Formula; Symmetry; Case; Functional; Remark; Result
TeBr2 + O⁺ dissociation channel of isolated TeOBr2⁺; -; -; ωB97M-V//ωB97X-D3(BJ); not checked against measurements; dissociation energy at 0 K 7.29 eV
O at the asymmetric 35.4° grain boundary (1 -4 1)/(-11 -4 5) (Σ27) in fcc Cu; -; minimum-energy arrangement found, solute density 2.46 atoms nm⁻²; r2SCAN; the solute changed the boundary's structure; "shortest O-Cu distance 1.94 Å; mean Bader charge of the O solute atoms -1.10 e; mean Voronoi volume of the O solute atoms 10.4 Å³"
atomic Cl adsorbed on α-cristobalite SiO2(101) with 4.9 Si-H per nm²; -; coverage 0.61 per nm²; r2SCAN+rVV10; at best metastable, as a reacted form is lower in r2SCAN+rVV10; "net Bader charge on the adsorbate -0.36 e; vacuum level shift on adsorption 0.40 eV; magnitude of the adsorbate's Hirshfeld spin moment 0.39 μB"
wurtzite zinc oxide; P63mc; F replacing O (F_O), charge +1, atom: Zn with 3 O at 1.92 to 1.93 Å and 1 F at 2.17 Å, 2.2 Å from the defect; r2SCAN ΔSCF; such values missed their lab check, which had only other elements; "core-level Zn 2p binding-energy shift (relative to the perfect crystal) 0.98 eV; initial-state part of the Zn 2p shift (relative to the perfect crystal) 0.94 eV; final-state (screening) part of the Zn 2p shift (relative to the perfect crystal) 0.04 eV"
amorphous In-Ga-Zn oxide (In:Ga:Zn = 4:1:1); -; "In atom (bonded to 5 O; 3.79 Å from the defect) at interstitial H (charge +1; as a hydroxyl; nearest metals In at 2.6 Å, In at 2.6 Å, In at 2.7 Å, In at 3.2 Å and In at 3.5 Å)"; HSE06 on r2SCAN geometries; "such values missed their lab check, which had only other elements; a learned potential made the glass; the structure isn't a minimum in HSE06"; quadrupole coupling C_Q of ¹¹⁵In -366 MHz
addition channel of the gas-phase OsO4 + Si2H6 reaction leading to OsO2(SiH3O)2; -; -; transition-state theory with Eckart tunneling on PBE0-D3(BJ)//ωB97X-D3(BJ); "not checked against measurements; may be far slower at low pressure"; "log10 of the rate constant in cm³ molecule⁻¹ s⁻¹ (100 °C, high-pressure limit) -23.1; log10 of the rate constant in cm³ molecule⁻¹ s⁻¹ (200 °C, high-pressure limit) -21.1; log10 of the rate constant in cm³ molecule⁻¹ s⁻¹ (300 °C, high-pressure limit) -19.8; log10 of the rate constant in cm³ molecule⁻¹ s⁻¹ (400 °C, high-pressure limit) -18.8"
reaction Rh(Me-amd)(CO)2* → Rh(CH3NC(CH3)NCH2)(CO)2* + H* on Rh(111); -; Me-amd: N,N'-dimethylacetamidinate; optB88-vdW//rev-vdW-DF2; "this method puts whole depositions too far uphill; a bond is so stretched that an adsorbate may be little more than its pieces; a ligand is bound by another atom than usual"; reaction energy (each species adsorbed separately) -0.17 eV
Ga–Bi pair (neutral atoms, isolated); -; state: lowest found, energy reference: free atoms; scalar-relativistic PBE0; "not checked against measurements; lacks spin-orbit coupling, which matters here"; "interaction energy (1.8 Å apart) 5.110 eV; interaction energy (2 Å apart) 1.263 eV; interaction energy (2.2 Å apart) -0.536 eV; interaction energy (2.4 Å apart) -1.320 eV"
substrate-free ZrO2 film with a thickness of 8 cation layers, cut parallel to the (011) plane of the polar Pca21 crystal; -; polar axis along c, under -1.5% biaxial strain, 1 OH⁻ adsorbed on the positive surface and 1 H⁺ on the negative surface per 37 Å² cell; r2SCAN+rVV10; not checked against measurements; "effective coordination number in cation layer 1 (counted from the polarization's positive face) 5.6; effective coordination number in cation layer 2 (counted from the polarization's positive face) 6.5; effective coordination number in cation layer 3 (counted from the polarization's positive face) 6.8; effective coordination number in cation layer 4 (counted from the polarization's positive face) 6.7; effective coordination number in cation layer 5 (counted from the polarization's positive face) 6.7; effective coordination number in cation layer 6 (counted from the polarization's positive face) 6.7"
outward diffusion of H at the ferromagnetic Ni(111) surface; -; 2.1 H/nm², most stable site at 2.15–4.3 Å depth → most stable site at depth ≤ 2.15 Å; rev-vdW-DF2; -; "overall barrier (without zero-point energy) 0.46 eV; zero-point correction to the barrier 0.06 eV; rate prefactor (300 °C) 8.1e+12 s⁻¹"
scandium trialuminide (Al3Sc); Pm-3m; Fe dissolved, rich limits from the elemental reference phases or the onset of spontaneous vacancy formation, neglecting secondary compound phases; r2SCAN; this method missed its lab check; "equilibrium activation energy of diffusion by Al vacancies, from its most stable site (Al-rich) 3.02 eV; equilibrium activation energy of diffusion by Al vacancies, from its most stable site (Sc-rich) 2.37 eV"
4H-SiC(0001) slab with one OH adsorbed on every first-layer Si atom; -; cell's unreacted O-H bonds (9, held in place) around the step O-H* + SiMe3(NMe2) → O-SiMe3* + HNMe2, simulation cell of 1.0 nm²; PBEsol Born charges; "not checked against measurements; an idealized termination; rough, from few k-points"; summed infrared intensity of their stretches (before the step, field normal to the surface) 57 km/mol